Simulation summary

| formula | symmetry | theory | formation energy [eV per atom] | observed |
|---|---|---|---|---|
| cubic aluminium nitride | F-43m, cubic | r²SCAN | -1.62 | AlN (P63mc): formation enthalpy -318 kJ/mol (298.15 K) |